Relaxed structures from a DFT study of SiH3CH3 adsorbed on Si-terminated MnP-type RhSi(011) (axes b < a < c) precovered with 4.4 PF3 per nm²

They can include metastable forms and reference structures, such as a clean host or a free molecule. Learned potentials proposed many of the starting structures, and made any amorphous part.

A slab (CF21H6P7Rh48Si49), relaxed in rev-vdW-DF2 with the first 48 atoms held:
132
Lattice="13.2151 0 0 -5.5688 11.9845 0 0 0 27.5" pbc="T T F"
Si 12.645 1.027 6
Si 5.431 1.414 6
Si 7.949 4.023 6
Si 0.735 4.41 6
Si 3.253 7.019 6
Si 9.255 7.406 6
Si -1.443 10.016 6
Si 4.559 10.403 6
Rh 10.353 0.718 6.726
Rh 1.421 2.201 6.726
Rh 5.657 3.714 6.726
Rh 9.94 5.197 6.726
Rh 0.961 6.71 6.726
Rh 5.244 8.194 6.726
Rh -3.735 9.707 6.726
Rh 0.548 11.19 6.726
Rh 3.475 0.243 6.992
Rh 7.711 1.756 6.992
Rh -1.221 3.239 6.992
Rh 3.015 4.752 6.992
Rh 7.298 6.235 6.992
Rh -1.681 7.748 6.992
Rh 2.602 9.231 6.992
Rh 6.838 10.744 6.992
Si 3.701 2.543 7.718
Si 9.702 2.93 7.718
Si -0.995 5.539 7.718
Si 5.006 5.926 7.718
Si 7.524 8.535 7.718
Si 0.31 8.922 7.718
Si 2.828 11.531 7.718
Si -4.386 11.918 7.718
Si 0.161 2.173 8.795
Si 6.162 2.559 8.795
Si 8.68 5.169 8.795
Si 1.466 5.556 8.795
Si 3.984 8.165 8.795
Si -3.23 8.552 8.795
Si -0.712 11.161 8.795
Si 5.289 11.548 8.795
Rh 6.848 0.35 9.521
Rh 11.084 1.863 9.521
Rh 2.152 3.346 9.521
Rh 6.388 4.859 9.521
Rh -2.544 6.343 9.521
Rh 1.692 7.856 9.521
Rh 5.975 9.339 9.521
Rh -3.004 10.852 9.521
Rh 4.215 1.402 9.727
Rh 8.452 2.913 9.73
Rh -0.486 4.398 9.718
Rh 3.76 5.914 9.724
Rh 8.038 7.395 9.726
Rh -0.941 8.906 9.742
Rh 3.338 10.392 9.734
Rh 7.58 11.899 9.728
Si 9.151 0.682 10.509
Si 1.892 1.097 10.505
Si 4.474 3.675 10.501
Si 10.403 4.109 10.508
Si -0.249 6.677 10.508
Si 5.716 7.096 10.509
Si 8.288 9.667 10.523
Si 1.018 10.088 10.524
Si 5.593 0.468 11.625
Si 11.721 0.772 11.611
Si 0.899 3.448 11.597
Si 7.031 3.774 11.621
Si 9.428 6.47 11.634
Si 2.332 6.776 11.613
Si 4.713 9.456 11.614
Si -2.376 9.765 11.633
Rh 3.305 0.191 12.216
Rh 7.725 1.573 12.229
Rh -1.404 3.178 12.193
Rh 3.054 4.572 12.184
Rh 7.133 6.19 12.214
Rh 2.428 9.17 12.239
Rh 6.856 10.575 12.222
Rh -1.673 7.575 12.27
Rh 0.335 5.593 12.59
Rh 0.671 1.186 12.818
Rh 5.037 2.606 12.843
Rh 9.192 4.162 12.821
Rh 4.488 7.151 12.84
Rh -0.208 10.149 12.831
Rh 4.158 11.581 12.819
Si 2.714 2.372 12.943
Rh 8.846 8.607 12.851
Si 9.952 1.943 12.954
Si 5.267 4.947 12.966
Si -1.973 5.347 13.007
Si 0.566 7.917 13.016
Si 6.513 8.355 12.974
Si -4.147 10.956 13.005
Si 1.823 11.345 12.998
H 0.673 4.848 14.45
P 0.256 1.496 14.972
P 5.096 2.248 15.041
P 8.699 4.089 14.99
P 3.886 7.05 14.971
P 8.902 8.2 15.039
P -0.751 10.207 14.986
P 4.427 11.102 14.969
F 3.095 5.784 15.517
F 5.268 9.876 15.53
F -2.183 10.619 15.531
F -0.94 2.37 15.55
F 7.272 4.42 15.59
H -1.353 5.614 15.562
H 0.641 6.976 15.627
F 4.052 1.277 15.731
F 1.413 2.299 15.72
Si 0.133 5.583 15.702
F 7.897 7.165 15.693
F 2.982 8.143 15.675
F 6.378 1.779 15.832
F 8.948 2.732 15.779
F -3.017 7.752 15.823
F 10.658 0.23 15.874
F 4.747 3.511 15.932
F -0.578 8.931 15.908
F 3.139 10.896 15.871
F 0.123 11.161 15.894
F 0.178 0.303 16.008
F 9.54 4.996 15.976
F 5.042 7.022 16.046
F 8.514 9.426 15.96
H 1.717 4.546 17.333
C 0.644 4.772 17.311
H 0.081 3.849 17.494
H 0.421 5.482 18.123

A slab (CF21H6P7Rh48Si49), relaxed in rev-vdW-DF2 with the first 48 atoms held:
132
Lattice="13.2151 0 0 -5.5688 11.9845 0 0 0 27.5" pbc="T T F"
Si 12.645 1.027 6
Si 5.431 1.414 6
Si 7.949 4.023 6
Si 0.735 4.41 6
Si 3.253 7.019 6
Si 9.255 7.406 6
Si -1.443 10.016 6
Si 4.559 10.403 6
Rh 10.353 0.718 6.726
Rh 1.421 2.201 6.726
Rh 5.657 3.714 6.726
Rh 9.94 5.197 6.726
Rh 0.961 6.71 6.726
Rh 5.244 8.194 6.726
Rh -3.735 9.707 6.726
Rh 0.548 11.19 6.726
Rh 3.475 0.243 6.992
Rh 7.711 1.756 6.992
Rh -1.221 3.239 6.992
Rh 3.015 4.752 6.992
Rh 7.298 6.235 6.992
Rh -1.681 7.748 6.992
Rh 2.602 9.231 6.992
Rh 6.838 10.744 6.992
Si 3.701 2.543 7.718
Si 9.702 2.93 7.718
Si -0.995 5.539 7.718
Si 5.006 5.926 7.718
Si 7.524 8.535 7.718
Si 0.31 8.922 7.718
Si 2.828 11.531 7.718
Si -4.386 11.918 7.718
Si 0.161 2.173 8.795
Si 6.162 2.559 8.795
Si 8.68 5.169 8.795
Si 1.466 5.556 8.795
Si 3.984 8.165 8.795
Si -3.23 8.552 8.795
Si -0.712 11.161 8.795
Si 5.289 11.548 8.795
Rh 6.848 0.35 9.521
Rh 11.084 1.863 9.521
Rh 2.152 3.346 9.521
Rh 6.388 4.859 9.521
Rh -2.544 6.343 9.521
Rh 1.692 7.856 9.521
Rh 5.975 9.339 9.521
Rh -3.004 10.852 9.521
Rh 4.215 1.403 9.727
Rh 8.452 2.914 9.73
Rh -0.486 4.398 9.718
Rh 3.76 5.914 9.725
Rh 8.038 7.395 9.726
Rh -0.941 8.906 9.742
Rh 3.338 10.391 9.734
Rh 7.58 11.899 9.728
Si 9.151 0.682 10.509
Si 1.892 1.097 10.504
Si 4.474 3.675 10.502
Si 10.403 4.109 10.508
Si -0.248 6.676 10.51
Si 5.716 7.096 10.509
Si 8.288 9.667 10.523
Si 1.018 10.088 10.524
Si 5.593 0.468 11.625
Si 11.721 0.772 11.612
Si 0.899 3.45 11.597
Si 7.031 3.774 11.621
Si 9.428 6.471 11.634
Si 2.332 6.776 11.613
Si 4.713 9.457 11.615
Si -2.375 9.765 11.633
Rh 3.305 0.192 12.216
Rh 7.725 1.574 12.228
Rh -1.403 3.178 12.193
Rh 3.054 4.572 12.185
Rh 7.133 6.19 12.213
Rh 2.428 9.171 12.239
Rh 6.856 10.575 12.222
Rh -1.672 7.575 12.27
Rh 0.336 5.594 12.597
Rh 0.671 1.185 12.817
Rh 5.037 2.606 12.842
Rh 9.192 4.162 12.821
Rh 4.488 7.152 12.839
Rh -0.208 10.15 12.831
Rh 4.158 11.582 12.82
Si 2.713 2.373 12.944
Rh 8.846 8.607 12.851
Si 9.952 1.944 12.955
Si 5.267 4.948 12.966
Si -1.973 5.347 13.007
Si 0.567 7.918 13.015
Si 6.514 8.356 12.974
Si -4.145 10.955 13.005
Si 1.823 11.346 12.998
H 0.675 4.841 14.444
P 0.252 1.483 14.971
P 5.097 2.242 15.039
P 8.698 4.088 14.989
P 3.89 7.053 14.971
P 8.903 8.198 15.039
P -0.748 10.2 14.987
P 4.419 11.107 14.973
F -0.938 2.365 15.55
F 3.106 5.785 15.521
F 5.264 9.885 15.538
F -2.18 10.607 15.536
F 7.271 4.42 15.589
H -1.345 5.609 15.574
H 0.654 6.962 15.639
F 4.055 1.266 15.726
F 1.414 2.268 15.729
Si 0.142 5.571 15.703
F 7.898 7.162 15.692
F 2.982 8.144 15.674
F 6.379 1.774 15.828
F 8.947 2.732 15.778
F -3.017 7.749 15.823
F 10.638 0.239 15.88
F 4.745 3.502 15.934
F -0.571 8.919 15.901
F 3.128 10.894 15.868
F 0.125 11.15 15.899
F 0.156 0.284 15.997
F 9.54 4.995 15.975
F 5.048 7.032 16.045
F 8.514 9.423 15.961
H 1.729 4.5 17.309
C 0.659 4.745 17.303
H 0.082 3.832 17.491
H 0.459 5.457 18.119

A slab (CF21H6P7Rh48Si49), relaxed in rev-vdW-DF2 with the first 48 atoms held:
132
Lattice="13.2151 0 0 -5.5688 11.9845 0 0 0 27.5" pbc="T T F"
Si 12.645 1.027 6
Si 5.431 1.414 6
Si 7.949 4.023 6
Si 0.735 4.41 6
Si 3.253 7.019 6
Si 9.255 7.406 6
Si -1.443 10.016 6
Si 4.559 10.403 6
Rh 10.353 0.718 6.726
Rh 1.421 2.201 6.726
Rh 5.657 3.714 6.726
Rh 9.94 5.197 6.726
Rh 0.961 6.71 6.726
Rh 5.244 8.194 6.726
Rh -3.735 9.707 6.726
Rh 0.548 11.19 6.726
Rh 3.475 0.243 6.992
Rh 7.711 1.756 6.992
Rh -1.221 3.239 6.992
Rh 3.015 4.752 6.992
Rh 7.298 6.235 6.992
Rh -1.681 7.748 6.992
Rh 2.602 9.231 6.992
Rh 6.838 10.744 6.992
Si 3.701 2.543 7.718
Si 9.702 2.93 7.718
Si -0.995 5.539 7.718
Si 5.006 5.926 7.718
Si 7.524 8.535 7.718
Si 0.31 8.922 7.718
Si 2.828 11.531 7.718
Si -4.386 11.918 7.718
Si 0.161 2.173 8.795
Si 6.162 2.559 8.795
Si 8.68 5.169 8.795
Si 1.466 5.556 8.795
Si 3.984 8.165 8.795
Si -3.23 8.552 8.795
Si -0.712 11.161 8.795
Si 5.289 11.548 8.795
Rh 6.848 0.35 9.521
Rh 11.084 1.863 9.521
Rh 2.152 3.346 9.521
Rh 6.388 4.859 9.521
Rh -2.544 6.343 9.521
Rh 1.692 7.856 9.521
Rh 5.975 9.339 9.521
Rh -3.004 10.852 9.521
Rh 4.209 1.399 9.737
Rh 8.452 2.916 9.73
Rh -0.481 4.403 9.727
Rh 3.757 5.908 9.723
Rh 8.035 7.395 9.726
Rh -0.94 8.909 9.73
Rh 3.34 10.394 9.732
Rh 7.577 11.893 9.713
Si 9.156 0.685 10.502
Si 1.885 1.088 10.525
Si 4.468 3.674 10.516
Si 10.406 4.105 10.502
Si -0.233 6.676 10.512
Si 5.713 7.091 10.512
Si 8.295 9.668 10.515
Si 1.016 10.091 10.517
Si 5.593 0.473 11.628
Si 11.73 0.778 11.605
Si 0.905 3.477 11.612
Si 7.024 3.772 11.624
Si 9.412 6.475 11.617
Si 2.34 6.765 11.614
Si 4.721 9.448 11.613
Si -2.376 9.777 11.634
Rh 7.733 1.575 12.221
Rh -1.397 3.188 12.194
Rh 3.05 4.582 12.21
Rh 7.129 6.179 12.214
Rh -1.656 7.575 12.217
Rh 2.436 9.166 12.218
Rh 6.863 10.568 12.206
Rh 3.318 0.18 12.261
Rh 0.695 1.19 12.666
Rh 5.039 2.604 12.845
Rh 9.193 4.156 12.829
Rh 0.331 5.572 12.84
Rh 4.502 7.157 12.845
Rh 8.854 8.597 12.832
Rh -0.192 10.138 12.833
Rh 4.162 11.577 12.793
Si 9.97 1.941 12.95
Si 2.704 2.367 12.989
Si 5.27 4.945 13.001
Si -2.002 5.359 12.953
Si 0.576 7.915 12.974
Si 6.528 8.356 12.976
Si -4.149 10.96 13.02
Si 1.831 11.341 12.982
H 0.007 1.476 14.509
P 4.476 11.16 14.94
P 5.213 2.121 15.005
P 8.768 4.038 15.011
P 0.459 4.899 14.951
P 3.959 7.113 14.999
P 9.013 8.074 14.988
P -0.615 10.014 15.016
F 1.498 3.814 15.481
F 5.337 9.966 15.536
F -0.822 4.226 15.613
F 3.371 5.794 15.646
F 8.014 7.013 15.611
F -2.872 7.524 15.642
F 4.27 1.033 15.661
F 6.556 1.637 15.682
F 7.364 4.34 15.676
F 2.937 8.129 15.656
F -2.011 10.334 15.69
F 10.736 0.338 15.77
F 9.056 2.662 15.758
F -0.349 8.635 15.758
H 7.702 11.404 15.796
Si 0.469 0.843 15.858
H 1.949 0.914 15.907
F 3.224 10.993 15.897
F 4.862 3.285 16.016
F 9.657 4.913 15.979
F 5.14 7.298 16.032
F 8.722 9.21 16.047
F 0.299 10.88 15.971
F 0.686 5.978 16.079
H 11.888 2.006 17.18
C -0.278 1.731 17.334
H 0.295 2.634 17.577
H -0.224 1.046 18.195

A slab (CF21H6P7Rh48Si49), relaxed in rev-vdW-DF2 with the first 48 atoms held:
132
Lattice="13.2151 0 0 -5.5688 11.9845 0 0 0 27.5" pbc="T T F"
Si 12.645 1.027 6
Si 5.431 1.414 6
Si 7.949 4.023 6
Si 0.735 4.41 6
Si 3.253 7.019 6
Si 9.255 7.406 6
Si -1.443 10.016 6
Si 4.559 10.403 6
Rh 10.353 0.718 6.726
Rh 1.421 2.201 6.726
Rh 5.657 3.714 6.726
Rh 9.94 5.197 6.726
Rh 0.961 6.71 6.726
Rh 5.244 8.194 6.726
Rh -3.735 9.707 6.726
Rh 0.548 11.19 6.726
Rh 3.475 0.243 6.992
Rh 7.711 1.756 6.992
Rh -1.221 3.239 6.992
Rh 3.015 4.752 6.992
Rh 7.298 6.235 6.992
Rh -1.681 7.748 6.992
Rh 2.602 9.231 6.992
Rh 6.838 10.744 6.992
Si 3.701 2.543 7.718
Si 9.702 2.93 7.718
Si -0.995 5.539 7.718
Si 5.006 5.926 7.718
Si 7.524 8.535 7.718
Si 0.31 8.922 7.718
Si 2.828 11.531 7.718
Si -4.386 11.918 7.718
Si 0.161 2.173 8.795
Si 6.162 2.559 8.795
Si 8.68 5.169 8.795
Si 1.466 5.556 8.795
Si 3.984 8.165 8.795
Si -3.23 8.552 8.795
Si -0.712 11.161 8.795
Si 5.289 11.548 8.795
Rh 6.848 0.35 9.521
Rh 11.084 1.863 9.521
Rh 2.152 3.346 9.521
Rh 6.388 4.859 9.521
Rh -2.544 6.343 9.521
Rh 1.692 7.856 9.521
Rh 5.975 9.339 9.521
Rh -3.004 10.852 9.521
Rh 4.215 1.404 9.733
Rh 8.451 2.911 9.725
Rh -0.486 4.398 9.717
Rh 3.76 5.914 9.726
Rh 8.037 7.395 9.728
Rh -0.942 8.908 9.735
Rh 3.337 10.39 9.731
Rh 7.58 11.899 9.729
Si 9.155 0.68 10.508
Si 1.891 1.096 10.509
Si 4.474 3.678 10.496
Si 10.398 4.109 10.513
Si -0.246 6.679 10.499
Si 5.717 7.094 10.511
Si 8.287 9.668 10.526
Si 1.017 10.088 10.525
Si 5.591 0.456 11.621
Si 11.719 0.776 11.614
Si 0.898 3.45 11.598
Si 7.043 3.777 11.621
Si 9.424 6.471 11.635
Si 2.335 6.776 11.615
Si 4.711 9.463 11.613
Si -2.378 9.77 11.636
Rh 3.298 0.187 12.228
Rh 7.729 1.575 12.214
Rh -1.403 3.186 12.193
Rh 3.052 4.566 12.185
Rh 7.132 6.186 12.223
Rh -1.672 7.58 12.245
Rh 2.431 9.175 12.236
Rh 6.852 10.578 12.229
Rh 0.333 5.6 12.584
Rh 0.666 1.192 12.822
Rh 5.037 2.59 12.817
Rh 9.199 4.167 12.849
Rh 4.486 7.141 12.844
Rh 8.841 8.608 12.847
Rh -0.202 10.153 12.841
Rh 4.158 11.586 12.833
Si 9.951 1.949 12.961
Si 2.709 2.371 12.952
Si 5.269 4.935 12.963
Si -1.974 5.358 13.004
Si 0.567 7.923 13.008
Si 6.504 8.354 12.963
Si -4.153 10.957 13.017
Si 1.826 11.348 13.003
H 0.645 4.954 14.459
P 0.192 1.54 14.959
P 5.177 2.155 14.992
P 8.747 4.072 15.026
P 3.873 6.988 14.971
P 8.856 8.208 15.043
P -0.757 10.101 14.991
P 4.418 11.076 14.977
F 12.134 2.321 15.503
F 3.049 5.715 15.467
H -1.405 5.818 15.467
F 5.261 9.842 15.517
F 6.085 1.028 15.636
H 0.599 7.146 15.555
F -1.408 8.798 15.621
F 1.252 2.459 15.709
F 8.253 2.709 15.675
F 7.727 5.04 15.744
Si 0.072 5.75 15.658
F 7.475 7.873 15.748
F 2.986 8.076 15.702
F -1.751 11.139 15.65
F 3.856 1.823 15.802
F 9.712 7.103 15.784
F 10.637 0.187 15.912
F 5.615 3.36 15.921
F 3.129 10.846 15.867
F 0.194 0.359 16.014
F 9.96 4.282 16.022
F -4.006 9.436 15.978
F 0.414 10.231 16.042
F 5.006 6.888 16.063
C 0.499 4.969 17.304
H 1.569 4.743 17.387
H -0.073 4.044 17.453
H 0.225 5.679 18.099

A slab (CF21H6P7Rh48Si49), relaxed in rev-vdW-DF2 with the first 48 atoms held:
132
Lattice="13.2151 0 0 -5.5688 11.9845 0 0 0 27.5" pbc="T T F"
Si 12.645 1.027 6
Si 5.431 1.414 6
Si 7.949 4.023 6
Si 0.735 4.41 6
Si 3.253 7.019 6
Si 9.255 7.406 6
Si -1.443 10.016 6
Si 4.559 10.403 6
Rh 10.353 0.718 6.726
Rh 1.421 2.201 6.726
Rh 5.657 3.714 6.726
Rh 9.94 5.197 6.726
Rh 0.961 6.71 6.726
Rh 5.244 8.194 6.726
Rh -3.735 9.707 6.726
Rh 0.548 11.19 6.726
Rh 3.475 0.243 6.992
Rh 7.711 1.756 6.992
Rh -1.221 3.239 6.992
Rh 3.015 4.752 6.992
Rh 7.298 6.235 6.992
Rh -1.681 7.748 6.992
Rh 2.602 9.231 6.992
Rh 6.838 10.744 6.992
Si 3.701 2.543 7.718
Si 9.702 2.93 7.718
Si -0.995 5.539 7.718
Si 5.006 5.926 7.718
Si 7.524 8.535 7.718
Si 0.31 8.922 7.718
Si 2.828 11.531 7.718
Si -4.386 11.918 7.718
Si 0.161 2.173 8.795
Si 6.162 2.559 8.795
Si 8.68 5.169 8.795
Si 1.466 5.556 8.795
Si 3.984 8.165 8.795
Si -3.23 8.552 8.795
Si -0.712 11.161 8.795
Si 5.289 11.548 8.795
Rh 6.848 0.35 9.521
Rh 11.084 1.863 9.521
Rh 2.152 3.346 9.521
Rh 6.388 4.859 9.521
Rh -2.544 6.343 9.521
Rh 1.692 7.856 9.521
Rh 5.975 9.339 9.521
Rh -3.004 10.852 9.521
Rh 4.217 1.403 9.733
Rh 8.445 2.917 9.734
Rh -0.485 4.398 9.726
Rh 3.758 5.906 9.731
Rh 8.04 7.396 9.74
Rh -0.939 8.904 9.727
Rh 3.337 10.39 9.722
Rh 7.582 11.903 9.725
Si 9.124 0.706 10.464
Si 1.893 1.101 10.522
Si 4.466 3.676 10.523
Si 10.406 4.099 10.523
Si -0.239 6.67 10.507
Si 5.72 7.085 10.514
Si 8.295 9.669 10.493
Si 1.014 10.098 10.521
Si 5.61 0.46 11.642
Si 11.747 0.786 11.609
Si 0.89 3.457 11.617
Si 7.015 3.785 11.646
Si 9.416 6.437 11.629
Si 2.329 6.76 11.61
Si 4.724 9.43 11.601
Si -2.347 9.765 11.62
Rh 3.306 0.189 12.228
Rh -1.386 3.184 12.214
Rh 3.025 4.566 12.225
Rh 7.12 6.172 12.248
Rh -1.661 7.561 12.217
Rh 2.433 9.165 12.22
Rh 6.862 10.549 12.182
Rh 7.711 1.59 12.262
Rh 4.156 11.607 12.473
Rh 5.016 2.605 12.829
Rh 9.202 4.152 12.839
Rh 0.343 5.595 12.834
Rh 4.487 7.17 12.814
Rh 8.853 8.577 12.802
Rh -0.184 10.157 12.821
Rh 0.648 1.135 12.872
Si -4.127 10.921 12.944
Si 9.97 1.91 12.985
Si 2.671 2.349 12.997
Si 5.234 4.957 13.031
Si -1.982 5.347 13.012
Si 0.562 7.937 12.962
Si 6.52 8.362 12.981
Si 1.886 11.338 13.025
P 3.917 7.598 14.916
P -0.092 0.875 14.967
P 5.115 2.194 15.016
P 8.765 4.073 15.017
P 0.643 5.087 14.976
P 8.979 8.159 14.983
P -0.609 10.086 15.011
F 11.764 1.496 15.504
F 2.44 7.658 15.498
F 4.4 8.995 15.479
F 7.29 11.392 15.508
F -0.099 3.852 15.627
F 2.074 4.804 15.597
F 9.865 7.023 15.638
F 6.011 1.081 15.695
F 8.225 2.735 15.673
F -1.111 8.748 15.692
F -1.6 11.076 15.739
F 3.768 1.876 15.793
F 7.79 5.071 15.755
F 7.635 7.854 15.772
F 5.545 3.411 15.933
F -3.773 9.354 15.906
H 3.605 11.876 15.875
F 10.016 4.246 15.973
F 0.163 6.161 16.028
F 0.645 10.302 15.95
F 0.85 1.339 16.143
F 4.538 6.694 16.055
Si 3.883 11.65 17.332
H 5.214 10.984 17.446
H 10.194 1.981 17.877
H 2.842 10.718 17.858
H 8.462 1.772 18.226
C 9.445 1.285 18.28
H 9.681 1.108 19.339

A slab (F21P7Rh48Si48), relaxed in rev-vdW-DF2 with the first 48 atoms held:
124
Lattice="13.2151 0 0 -5.5688 11.9845 0 0 0 27.5" pbc="T T F"
Si 12.645 1.027 6
Si 5.431 1.414 6
Si 7.949 4.023 6
Si 0.735 4.41 6
Si 3.253 7.019 6
Si 9.255 7.406 6
Si -1.443 10.016 6
Si 4.559 10.403 6
Rh 10.353 0.718 6.726
Rh 1.421 2.201 6.726
Rh 5.657 3.714 6.726
Rh 9.94 5.197 6.726
Rh 0.961 6.71 6.726
Rh 5.244 8.194 6.726
Rh -3.735 9.707 6.726
Rh 0.548 11.19 6.726
Rh 3.475 0.243 6.992
Rh 7.711 1.756 6.992
Rh -1.221 3.239 6.992
Rh 3.015 4.752 6.992
Rh 7.298 6.235 6.992
Rh -1.681 7.748 6.992
Rh 2.602 9.231 6.992
Rh 6.838 10.744 6.992
Si 3.701 2.543 7.718
Si 9.702 2.93 7.718
Si -0.995 5.539 7.718
Si 5.006 5.926 7.718
Si 7.524 8.535 7.718
Si 0.31 8.922 7.718
Si 2.828 11.531 7.718
Si -4.386 11.918 7.718
Si 0.161 2.173 8.795
Si 6.162 2.559 8.795
Si 8.68 5.169 8.795
Si 1.466 5.556 8.795
Si 3.984 8.165 8.795
Si -3.23 8.552 8.795
Si -0.712 11.161 8.795
Si 5.289 11.548 8.795
Rh 6.848 0.35 9.521
Rh 11.084 1.863 9.521
Rh 2.152 3.346 9.521
Rh 6.388 4.859 9.521
Rh -2.544 6.343 9.521
Rh 1.692 7.856 9.521
Rh 5.975 9.339 9.521
Rh -3.004 10.852 9.521
Rh 4.217 1.404 9.735
Rh 8.444 2.918 9.735
Rh -0.484 4.399 9.727
Rh 3.758 5.906 9.731
Rh 8.04 7.396 9.742
Rh -0.939 8.905 9.728
Rh 3.338 10.391 9.722
Rh 7.583 11.903 9.725
Si 9.122 0.708 10.462
Si 1.894 1.101 10.524
Si 4.466 3.677 10.522
Si 10.406 4.099 10.524
Si -0.239 6.671 10.505
Si 5.72 7.084 10.516
Si 8.296 9.67 10.491
Si 1.014 10.098 10.519
Si 5.611 0.46 11.643
Si 11.748 0.785 11.607
Si 0.89 3.454 11.617
Si 7.015 3.787 11.65
Si 9.414 6.431 11.631
Si 2.331 6.759 11.61
Si 4.725 9.428 11.599
Si -2.348 9.764 11.62
Rh 3.306 0.189 12.231
Rh -1.385 3.183 12.213
Rh 3.023 4.566 12.226
Rh -1.662 7.559 12.216
Rh 2.433 9.162 12.219
Rh 6.862 10.547 12.18
Rh 7.71 1.592 12.266
Rh 7.119 6.172 12.252
Rh 4.155 11.605 12.467
Rh 5.014 2.605 12.821
Rh 9.202 4.149 12.845
Rh 0.344 5.593 12.829
Rh 4.487 7.177 12.821
Rh 8.854 8.575 12.797
Rh -0.185 10.156 12.819
Rh 0.643 1.131 12.875
Si -4.128 10.92 12.944
Si 9.971 1.907 12.981
Si 2.667 2.348 13.002
Si 5.23 4.961 13.035
Si -1.982 5.344 13.012
Si 0.56 7.935 12.957
Si 6.521 8.363 12.983
Si 1.886 11.336 13.019
P 3.905 7.638 14.915
P -0.12 0.863 14.964
P 5.128 2.196 15.006
P 8.796 4.065 15.033
P 0.657 5.082 14.969
P 8.985 8.159 14.977
P -0.601 10.086 15.011
F 11.745 1.503 15.493
F 2.424 7.664 15.491
F 4.346 9.055 15.461
F 7.225 11.381 15.492
F -0.057 3.828 15.614
F 2.094 4.825 15.585
F 9.877 7.03 15.633
F 6.024 1.08 15.674
F 8.295 2.723 15.712
F -1.1 8.748 15.694
F -1.588 11.076 15.743
F 3.787 1.886 15.796
F 7.816 5.053 15.775
F 7.643 7.848 15.769
F 5.575 3.411 15.916
F -3.773 9.36 15.897
F 0.659 10.302 15.944
F 10.06 4.271 15.962
F 0.157 6.142 16.025
F 0.824 1.297 16.149
F 4.547 6.768 16.069
